When an Ir atom (bonded to 6 O) of intact adsorbed Ir(acac)3 on clean Ir(111) surface (coverage 0.63 × 10¹⁴ cm⁻²) is calculated with r²SCAN ΔSCF on r²SCAN+rVV10 geometries (remark: its lab check passed, but had no case like this; less sure for a transition metal in a compound), the Ir 4f7/2 binding energy (referenced to the Fermi level, calibrated to one measured line) is 61.76 eV, the ΔBE(Ir 4f7/2) vs. the substrate peak is 0.95 eV, the initial-state contribution to the Ir 4f7/2 core-level shift relative to the substrate peak is -0.15 eV and the relaxation contribution to the Ir 4f7/2 chemical shift with respect to the substrate peak is 1.10 eV.